Calculated properties

Ag2Ni2SbO6 [C2/m]
functional: r2SCAN+U
worst-axis ρ0λ: 164 ×10⁻¹⁶ Ω m²